PET-OMat-S (machine-learned potential) gives a Sb-for-S substitution (SbS) in stannite-type Cu<sub>2</sub>ZnSiS<sub>4</sub> (sublattice concentration 1/16) a substitution energy of 2.25 eV. r2SCAN+D3(BJ)-ATM gives an As-for-N substitution (AsN) (site 2 of 2) in anti-bixbyite Zn<sub>3</sub>N<sub>2</sub> (sublattice concentration 1/16) a substitution energy of 1.11 eV.